Zr2Fe5B4 (space group Fmmm, orthorhombic) was studied in r²SCAN, where its R at λ = 450 nm equals 50 %, its R at λ = 550 nm equals 50 %, its R at λ = 633 nm equals 53 % and its R at λ = 650 nm equals 53 %. Within r²SCAN+rVV10, NaAgCeCl6 (space group P-31c, trigonal) is found to have a centre of gravity of the occupied Cl 3p states with respect to the top of the valence band of -2.28 eV. Li2Mg2NiIrSn2 (space group P-4m2, tetragonal) was studied in r²SCAN, where its optical dielectric constant (real part, 633 nm) equals -1.6 and its imaginary permittivity ε″ at 633 nm equals 8.9. Within r²SCAN, TaNb2Mn8Al (space group P3m1) is found to have a largest sphere-integrated spin magnetic moment of 2.80 Bohr magnetons.